According to DFT (PBE), cubic Laves phase LuCo2 in Fd-3m, No. 227 (remark: doubtful) has a density of electronic states g(E) within roughly 0.2 eV on either side of the Fermi level of 1.158 states/eV per atom.
At the optB88-vdW level, α-AuO2F6 (at 2 GPa) shows a density of electronic states g(E) within roughly 0.2 eV on either side of the Fermi level of 0.848 states/eV per atom.
According to PBE+D3(BJ), CuBiH4 in Cmmm, No. 65 (at 4 GPa) has a density of electronic states g(E) within roughly 0.2 eV on either side of the Fermi level of 0.227 states/eV per atom.
According to DFT (PBE), epsilon-Ag3Sn (+0.75% uniaxial strain along [100]) has a density of electronic states g(E) within roughly 0.2 eV on either side of the Fermi level of 0.287 states/eV per atom, an E(ε) − E(0) of 0.187 meV atom⁻¹ and a uniaxial tensile stress (negative in compression) of 0.483 GPa.
According to r2SCAN meta-GGA, Ru2NbN3 in P-3m1 (remark: doubtful) has a density of electronic states g(E) within roughly 0.2 eV on either side of the Fermi level of 0.220 states/eV per atom.
At the WC level, InAlNSb in R3m, No. 160 (+4.5% shear strain between [0001] and [1-100]) shows a density of electronic states g(E) within roughly 0.2 eV on either side of the Fermi level of 0.250 states/eV per atom, an E(ε) − E(0) of 2.844 meV atom⁻¹ and a tangential stress of 0.901 GPa.
At the PBE+U level, Ge2Cr2O5 in P-3m1, No. 164 shows a density of electronic states g(E) within roughly 0.2 eV on either side of the Fermi level of 0.285 states/eV per atom, a spin polarisation of the electronic states near the Fermi level of 71.75 % and a largest on-site spin moment of 2.660 μ_B.
According to DFT (PBEsol), TiBiFe2O6 in R3, No. 146 (-1% biaxial strain in the (0001) plane) has a density of electronic states g(E) within roughly 0.2 eV on either side of the Fermi level of 0.776 states/eV per atom, a spin polarisation of the electronic states near the Fermi level of 14.83 %, a largest on-site spin moment of 3.532 μ_B, an E(ε) − E(0) of 1.833 meV atom⁻¹ and an average in-plane stress (tensile positive) of -2.510 GPa.
According to r2SCAN meta-GGA, MnCoPdNi in Pmmm (+1% biaxial strain in the (001) plane) has a density of electronic states g(E) within roughly 0.2 eV on either side of the Fermi level of 0.531 states/eV per atom, a spin polarisation of the electronic states near the Fermi level of -48.91 % and a largest on-site spin moment of 3.730 μ_B.
At the DFT (PBEsol) level, V2MoRu3Si3 in Amm2, No. 38 (on the lattice of Ta2MoRu3Si3) shows a density of electronic states g(E) within roughly 0.2 eV on either side of the Fermi level of 1.037 states/eV per atom.
According to LDA+SOC, NiAs-type NbS has a density of electronic states g(E) within roughly 0.2 eV on either side of the Fermi level of 0.676 states/eV per atom and a ⟨v_F⟩ of 5.051 10⁵ m/s.
According to DFT (PBE), CoPdNi2Ge4 in Pm, No. 6 (+1.5% uniaxial strain along [100], other dimensions held) has a density of electronic states g(E) within roughly 0.2 eV on either side of the Fermi level of 0.323 states/eV per atom.